DFT results

## Nb4CuGaC2 in P-6m2
GGA-PBEsol results
average DOS within approximately ±0.2 eV of the Fermi level: 0.424 states/eV per atom
G_Hill: 102.3 GPa
polycrystalline Young's modulus (Hill): 261.1 GPa
elastic constant C11: 338.4 GPa
elastic constant C12: 131.9 GPa
elastic constant C13: 132.6 GPa